First-principles data

Q: What does DFT-PBE give for ZrBaSb6 (#12) (under biaxial strain of -1.2% in the (001) plane)?
A: The distance from antimony to the furthest atom in its first coordination sphere is 3.067 Å and the lattice strain Δd/d0 of the (001) planes is 1.387 %.

Task: estimate the PBE+D3 result for SnBaO2 (#99) (under biaxial strain of -0.75% in the (001) plane).
Answer: strain energy 0.480 meV/atom and average in-plane normal stress (+ tensile, − compressive) -0.564 GPa

Q: What does DFT (r2SCAN) give for Cd3S2Te (#164)?
A: The volume per atom is 22.8 Å3/atom.

Task: estimate the DFT-PBEsol result for CrLi2F6 (#136) (uniaxial [001] strain of +1%, laterally clamped).
Answer: avg. NN distance rNN 1.865 Å, shortest center-to-vertex distance in the Cr coordination polyhedron 1.817 Å and distance from chromium to the furthest atom in its first coordination sphere 1.839 Å